First-principles data

gaseous BeI, name: beryllium monoiodide / binary-encounter-Bethe (BEB) theory on G0W0 levels//ωB97X-D3(BJ) (remark: this method missed its lab check) / maximum total EI cross section: 7.92 Å²
gaseous TeF, name: tellurium monofluoride / binary-encounter-Bethe (BEB) theory on Hartree-Fock orbitals with an ωB97M-V threshold (remark: this method missed its lab check) / maximum total EI cross section: 5.54 Å²
gaseous MnCp(CO)2(PH3), name: dicarbonyl(cyclopentadienyl)(phosphine)manganese / binary-encounter-Bethe (BEB) theory on Hartree-Fock orbitals with an ωB97M-V threshold (remark: not checked against measurements; its ionization threshold is unsure) / maximum total EI cross section: 23.2 Å² / electron impact energy at maximum σ_ion: 84 eV
gaseous GaH2Br, name: bromodihydridogallium / binary-encounter-Bethe (BEB) theory on Hartree-Fock orbitals with an ωB97M-V threshold (remark: this method missed its lab check) / maximum total EI cross section: 7.84 Å²
gaseous Fe(cod), name: (1,5-cyclooctadiene)iron / binary-encounter-Bethe (BEB) theory on G0W0 levels//ωB97X-D3(BJ) (remark: not checked against measurements; spin-contaminated) / maximum total EI cross section: 27.6 Å² / electron impact energy at maximum σ_ion: 74 eV
gaseous AlH2(NEtMe2), name: (ethyldimethylamine)dihydridoaluminium / binary-encounter-Bethe (BEB) theory on Hartree-Fock orbitals with an ωB97M-V threshold (remark: this method missed its lab check) / maximum total EI cross section: 17.1 Å²
gaseous SePhCl, name: chloro(phenyl)selenium / binary-encounter-Bethe (BEB) theory on Hartree-Fock orbitals with an ωB97M-V threshold (remark: this method missed its lab check) / maximum total EI cross section: 19.4 Å²
gaseous AlCl(OSiH3), name: chloro(siloxo)aluminium / binary-encounter-Bethe (BEB) theory on Hartree-Fock orbitals with an ωB97M-V threshold (remark: this method missed its lab check) / maximum total EI cross section: 11.1 Å²